Simulation summary

At the r2SCAN+rVV10 on rev-vdW-DF2 geometries level, an ordered monolayer of the phosphonic acid C8H19O3P (R-PO(OH)2 → RPO3H* + H*, R = octyl, H* on a surface anion) on bare monoclinic ZrO2(-111) (4.51 molecules per nm², 2 per cell) (remark: this kind of calculation missed its lab check; such changes were mostly too negative; a proton has passed between the heads, so the equation gives their average form) shows a work function shift relative to the uncoated surface, from the vacuum potential step in the absence of band bending of -1.12 eV.

At the ωB97M-V/SMD//B3LYP-D4 level, the aqueous-phase reaction of H2F3⁻ with GeH2(GeH3)-GeH3 (Ge cluster model) that breaks the Ge-Ge bond (adduct-free direct pathway, 1 M etchant, 3 added explicit waters) (remark: this method missed its lab check; ωB97M-V's barriers for Ge and SiGe are far above those from measured etch rates) shows a contribution of the gas-phase electronic energy to Δ‡G at T = 25 °C of 77.4 kJ mol⁻¹, a continuum solvation contribution to ΔG‡ at 25 °C of 26.0 kJ mol⁻¹, a vibrational zero-point term in the activation Gibbs energy at T = 25 °C of -7.2 kJ mol⁻¹, a thermal enthalpy term ΔH‡_therm of the Gibbs energy of activation at 25 °C of 3.0 kJ mol⁻¹ and an entropic component of the activation free energy (−TΔS, 25 °C) of 48.6 kJ mol⁻¹.

At the DFT (r2SCAN) level, a Zn atom (bonded to 4 O; 2.75 Å from the defect) at interstitial H (charge -1; as H on metal; nearest metals Ga at 1.6 Å, In at 2.6 Å, Zn at 2.7 Å, In at 3.4 Å and Ga at 3.6 Å) in low-density a-InGaZnO4 model with ρ = 4.75 g·cm⁻³ (remark: such values missed their lab check; a learned potential made the glass; usually not the lowest form at this charge) shows a C_Q (e²qQ/h) of ⁶⁷Zn of -11.3 MHz and an asymmetry parameter of the nuclear quadrupole interaction of 0.25.

According to RPBE ΔSCF on r2SCAN+rVV10 geometries, a Cl atom (bonded to 3 Mo of the surface) of reacted ClF3 (split into Cl (on Mo) and 3 × F (on Mo)) on clean (110) surface of molybdenum (adsorbate coverage of 0.89 per nm²) (remark: not checked against measurements; other products may be lower) has a ΔBE(Cl 2p3/2) vs. Cl bonded to 3 F in gas-phase ClF3, after adding the work function Φ of the adsorbate-free surface of -8.61 eV.

At the DFT-PBEsol level, a Cr(Al) center in α-aluminium (remark: this method missed its lab check) shows a relaxation volume of -8.8 Å³, a slope of the defect formation energy versus biaxial strain in the (111) plane (tensile positive) of 50 meV/% and a strain coefficient of the formation energy for uniaxial stress along [100], tension positive of 14 meV/%.

At the RPBE ΔSCF on r2SCAN+rVV10 geometries level, a C atom (bonded to 3 H and C; one of 2 alike) of intact adsorbed SiMe3(NEt2) on clean (0001) surface of ruthenium (adsorbate coverage of 0.99 per nm²) (remark: its lab check passed, but had no case like this; the hole is probably overscreened in this small cell; a charge-transfer final state, so the main line may lie higher) shows a C 1s core-level binding energy relative to EF (calibrated against one experimental peak) of 285.38 eV.

At the transition-state theory on ωB97M-V//r2SCAN+rVV10 with a CCSD(T) cluster correction level, the etch step (*O)SiF3 + H2O(g) → *OH + SiF3(OH)(g) (H2O breaking the last Si-O back bond; once the site has reacted with 2 HF) on amorphous SiO2 with 4.1 OH per nm² (at a site where one Si atom starts bonded to F at 1.57, F at 1.57, F at 1.57, O at 1.59 Å, 1.45 nm² cell) (remark: r2SCAN+rVV10 missed its lab check on barriers; one patch of a glass that a learned potential made; one site of one small amorphous model; the surface is metastable, as it has a lower form) shows a lg(r/s⁻¹) per free surface site at 250 °C, starting from the gas at a pressure of 1 Torr of -7.2, a lg(r/s⁻¹) per free surface site at 600 °C, starting from the gas at a pressure of 1 Torr of -3.8, a log10 k_ads→TS (s⁻¹) at 25 °C, adsorbed state as reactant of -14.9, a log10 k_ads→TS (s⁻¹) at 250 °C, adsorbed state as reactant of -3.4 and a log10 k_ads→TS (s⁻¹) at 600 °C, adsorbed state as reactant of 2.6.

At the r2SCAN-D4/SMD//B3LYP-D4 level, the oxidative attack of HO2⁻ on the Si–Si bond of the Si(OH)3–SiH3 cluster model of Si in water (extra explicit H2O: 2, etchant: 1 mol/L, reaction type: multistep oxidation) (remark: this method missed its lab check; the change with temperature is unreliable) shows a log₁₀(k_TST/s⁻¹) per bond (80 °C, [etchant] = 1 M) of 8.7.

According to r2SCAN-D4//ωB97X-D3(BJ), gaseous Zr(iPr)Cl3 (name: trichloro(isopropyl)zirconium) (remark: not checked against measurements) has a vertical IE of 8.95 eV, an IP_ad of 8.21 eV, an electron affinity (vertical) of 0.56 eV, an EA_ad of 1.12 eV and a vertical detachment energy of the anion of 1.65 eV.

At the DD-RSH-CAM level, interstitial As in diamond-cubic Ge (Fd-3m) (remark: an unsure finite-size correction; a lower state may be missing; spin-orbit coupling matters here, and is left out; this method missed its lab check) shows a transition level ε(-/+) measured from the VBM of 0.36 eV and a transition level ε(-/+) measured down from the CBM of 0.36 eV.

At the r2SCAN+rVV10 level, N2O on θ = 0.25 ML O (fcc hollows, 2×2) on Ir(111) (molecularly adsorbed at 0.98 per nm²) (remark: at best metastable, as a reacted form is lower in r2SCAN+rVV10) shows an E_def,surf of 0.09 eV, an adsorbate contribution to the deformation energy of 0.00 eV, a ΔE_int of the deformed adsorbate and slab of -0.78 eV, a non-local van der Waals contribution to the adsorption energy of -0.22 eV, a ΔZPVE upon adsorption of 0.03 eV and a highest harmonic vibrational frequency of the adsorbate of 2417 cm-1.

At the optB88-vdW//r2SCAN+rVV10 level, H2 adsorbed on a full inhibitor layer of benzaldehyde (bound by benzaldehyde → C7H5O* + ½ H2; 2.0 per nm²) on bare tungsten(110) (1.48 nm² supercell) (remark: r2SCAN+rVV10 missed its lab check on layers' densities and losses) shows a molecular adsorption energy, E(surface + molecule) − E(surface) − E(molecule) of 0.00 eV.